Simulation summary

## PtAuAg2(11-20) surface in P-6m2, d_slab = 7.0 Å
r²SCAN results
nearest-neighbor distance averaged over all atoms: 2.731 angstrom
vertical distance between the film's topmost and bottommost nuclei: 5.739 angstrom
minimum nearest-neighbour distance: 2.550 angstrom

## Nb4CrN5(001) surface in I4/m, d_slab = 6.5 Å
r²SCAN results
nearest-neighbor distance averaged over all atoms: 2.114 angstrom
vertical distance between the film's topmost and bottommost nuclei: 4.540 angstrom
minimum nearest-neighbour distance: 2.015 angstrom

## Sc2HfIr2(11-20) surface in P-3m1, d_slab = 4.5 Å
r²SCAN results
nearest-neighbor distance averaged over all atoms: 2.561 angstrom
vertical distance between the film's topmost and bottommost nuclei: 2.288 angstrom
minimum nearest-neighbour distance: 2.517 angstrom

## MoCoNi2Si5(100) surface in I-4m2, d_slab = 5.6 Å
r²SCAN results
nearest-neighbor distance averaged over all atoms: 2.280 angstrom
vertical distance between the film's topmost and bottommost nuclei: 4.065 angstrom
minimum nearest-neighbour distance: 2.211 angstrom

## Ta3TiVC5 in I4mm, (110) surface, 8.7 Å film
r²SCAN results
nearest-neighbor distance averaged over all atoms: 2.089 angstrom
vertical distance between the film's topmost and bottommost nuclei: 6.729 angstrom
minimum nearest-neighbour distance: 1.926 angstrom

## MgC2(110) surface in P42/mnm, d_slab = 8.3 Å
HSE results
nearest-neighbor distance averaged over all atoms: 1.547 angstrom
vertical distance between the film's topmost and bottommost nuclei: 6.799 angstrom
minimum nearest-neighbour distance: 1.241 angstrom

## LiYCu2P2(10-10) surface in P-3m1, d_slab = 6.8 Å
r²SCAN results
nearest-neighbor distance averaged over all atoms: 2.343 angstrom
vertical distance between the film's topmost and bottommost nuclei: 5.530 angstrom
minimum nearest-neighbour distance: 2.192 angstrom

## PdAuIn2 in P4/mmm, (110) surface, 9.4 Å film
r²SCAN results
nearest-neighbor distance averaged over all atoms: 2.827 angstrom
vertical distance between the film's topmost and bottommost nuclei: 7.398 angstrom
minimum nearest-neighbour distance: 2.714 angstrom